Calculated properties

Pb2AsI in R3m, neutral I vacancy, 28-atom cell, from the pure elements / PBEsol / defect formation enthalpy ΔH_f: 2.11 eV
B2 VRu in Pm-3m, Hf substituting for Ru, 12.5% Hf / PBEsol / mean density of states in a window of roughly ±0.4 eV centred on E_F: 1.287 states/eV per atom